DFT results

PtAg24Sn7 in Imm2, Pt at infinite dilution by r2SCAN meta-GGA (remark: with the Pt on Ag) => heat of solution of the dopant -0.56 eV, heat of solution of the dopant at saturation 0.76 eV, change of volume by one atom of the dopant -3.6 Å³, binding energy of the dopant with a vacancy 0.13 eV
ordered Ta3W0.875Mo0.125 in Fm-3m, Mo at infinite dilution by r2SCAN meta-GGA (remark: with the Mo on Ta) => heat of solution of the dopant -0.49 eV, heat of solution of the dopant at saturation -0.03 eV, change of volume by one atom of the dopant -2.5 Å³
Ti7AgAl24 in P4/mmm, dilute Ag solute by r2SCAN meta-GGA => heat of solution of the dopant 0.48 eV, heat of solution of the dopant at saturation 0.56 eV, change of volume by one atom of the dopant 2.8 Å³